Pt<sub>3</sub>TeS<sub>4</sub>Se, two-dimensional (2D) nanosheet by r2SCAN → lattice constant a 6.296 Å, height between the outermost atoms 2.746 Å
Sc<sub>7</sub>NiCl<sub>12</sub> (space group R-3, No. 148) by r2SCAN → lattice constant a 13.26 Å, lattice constant c 9.093 Å
TaW3S6Se2 (space group Pmm2) by r2SCAN+D3(BJ) → lattice constant a 3.242 Å, lattice constant b 12.49 Å, lattice constant c 5.617 Å
Ge<sub>6</sub>S<sub>3</sub>Se<sub>2</sub>Te (space group Cm, No. 8) by PBEsol → lattice constant a 12.85 Å, lattice constant b 3.874 Å, lattice constant c 11.26 Å
MgZn<sub>3</sub>S<sub>2</sub>Te<sub>2</sub> (space group Pm, No. 6), point defect Se<sub>S</sub> (next to 1 Mg and 3 Zn), 1 in 8 by r2SCAN → lattice constant a 6.704 Å, lattice constant b 4.102 Å, lattice constant c 7.264 Å, mean distance from the doped site to its 4 nearest neighbours 2.516 Å, change in volume per atom 0.968 %
Pd<sub>4</sub>Ni<sub>5</sub> (space group I4/mmm, No. 139) by PBEsol → lattice constant a 7.754 Å, lattice constant c 3.705 Å, density 10.72 g/cm³, mean distance to the nearest neighbour 2.492 Å, shortest distance between two atoms 2.490 Å
HfZrCr4 (space group F-43m), Sc substituting for Hf, 1 in 4 by r2SCAN → lattice constant a 7.081 Å, mean distance from the doped site to its 16 nearest neighbours 2.971 Å, change in volume per atom 0.016 %
Mn<sub>2</sub>ZnC (space group R-3m, No. 166) by PBEsol → lattice constant a 2.805 Å, lattice constant c 18.74 Å, density 7.305 g/cm³, mean distance to the nearest neighbour 2.104 Å, shortest distance between two atoms 1.928 Å
Ga<sub>6</sub>Al<sub>2</sub>N<sub>7</sub>P (space group P3m1, No. 156), point defect As<sub>N</sub> (site 3 of 7), 3.57% As by r2SCAN → lattice constant a 3.265 Å, lattice constant c 21.52 Å, mean distance from the doped site to its 4 nearest neighbours 2.245 Å, change in volume per atom 2.715 %
Y<sub>4</sub>CuSeS<sub>2</sub> (space group P2/m, No. 10), point defect P<sub>Se</sub>, 1 in 4 by r2SCAN → lattice constant a 6.920 Å, lattice constant b 3.919 Å, lattice constant c 6.957 Å, mean distance from the doped site to its 6 nearest neighbours 2.789 Å, change in volume per atom -0.372 %
Ag<sub>2</sub>CrGaF<sub>8</sub> (space group Cmmm, No. 65) by HSE06 → lattice constant a 7.427 Å, lattice constant b 7.799 Å, lattice constant c 6.095 Å, density 4.604 g/cm³, mean distance to the nearest neighbour 1.973 Å, shortest distance between two atoms 1.822 Å
Fe<sub>3</sub>CoPt<sub>2</sub>Ni<sub>2</sub> (space group Pmmm, No. 47) by PBEsol → lattice constant a 3.652 Å, lattice constant b 3.673 Å, lattice constant c 7.187 Å